| crystal | case | theory | remark | result |
|---|---|---|---|---|
| oxygen-vacancy–nitrogen complex near the interface of an amorphous HfO$_2$ film on amorphous InGa$_3$Zn$_2$O$_8$ | 1.4 angstroms inside the InGa$_3$Zn$_2$O$_8$ (amorphous) from interface 1 | r²SCAN | one site in one model; a metastable level in HSE06; the glass itself may hold the carrier; includes a wider rearrangement of the stack; an unsure charge correction; the same calculation in HSE06 missed its lab check | ε(+2/+1) − E$_{VBM}$, a-InGa$_3$Zn$_2$O$_8$ 1.35 eV |
| interstitial O near the interface of amorphous Al2O3 on amorphous InGa3Zn2O8 | 5.8 Å into the amorphous InGa3Zn2O8 from interface 1, bonded to 1 O at charge +2, bonded to 1 Ga + 2 In + 1 Zn at charge -2 | HISS | one site in one model; a metastable level in HSE06; the glass itself may hold the carrier; the defect moves or rebonds away from this site; its depth differs with its charge; the same calculation in HSE06 missed its lab check | ε(0/-1) − E$_{VBM}$, a-InGa$_3$Zn$_2$O$_8$ 2.84 eV |